Simulation summary

rhombohedral Hf2BiAs in R-3m, #166 / HSE06 (remark: without LO-TO splitting) / highest Γ-point phonon frequency: 248 cm^-1